Simulation summary

| Formula | Symmetry | System | Functional | Remark | Result |
|---|---|---|---|---|---|
| cubic HgTe | #216 | substitutional Mn impurity at the Hg site, 1/16 substitution | r2SCAN | - | a-axis length 6.556 angstrom; average nearest-neighbor distance at the 4-coordinate dopant site 2.741 angstrom; change in average atomic volume -0.761 % |
| Ti2PdN | P63/mmc | - | r2SCAN | - | a-axis length 2.967 angstrom; c 13.29 angstrom; density 7.085 g/cm³; average nearest-neighbor distance 2.245 angstrom; minimum interatomic distance 2.077 angstrom |
| Mg₂LaCo₉ | #166 | - | PBEsol | - | a-axis length 4.854 angstrom; c 23.40 angstrom |
| TiCo3 | R-3m | - | r2SCAN | doubtful | a-axis length 5.068 angstrom; c 18.79 angstrom; density 8.030 g/cm³; average nearest-neighbor distance 2.482 angstrom; minimum interatomic distance 2.443 angstrom |